r2SCANh+SOC gives Sn2PbSSeTe in I4mm a volume of 29.2 Å³ per atom.
r²SCAN predicts that Mg₃Hf₄Zr₂ in P-1, #2 (at 1 GPa) has a longest distance from Mg to its first shell of neighbours of 3.222 Å and a change in volume of -1.224 %.
HSE06 predicts that RbAu3Ge in R3m has a computed band gap of 0.33 eV.
HSE06+D3(BJ) predicts that Zr₃S₄Te₂ in P3m1, #156 (-1% biaxial strain in the (0001) plane) has a density of states within about 0.2 eV of the Fermi level of 0.183 states/eV per atom, an energy relative to the unstrained cell of 2.018 meV/atom and a mean in-plane stress, positive in tension of -1.492 GPa.
PBEsol predicts that Cs₂MgSiS₄ in I-42m, #121 has a mean electron effective mass of 0.32 electron masses.
PBEsol gives MgZrIrIn in F-43m, #216 (+3% biaxial strain in the (001) plane, other dimensions held) (remark: without LO-TO splitting) a highest zone-center phonon frequency of 273 cm⁻¹.
SOGGA predicts that NaTlO₂ in R3m, #160 (remark: doubtful) has a static dielectric constant of 14.2.
r²SCAN predicts that InAlS3 in R3c (-4.5% uniaxial strain along [0001]) has an energy relative to the unstrained cell of 15.57 meV/atom and a uniaxial stress, positive in tension of -5.592 GPa.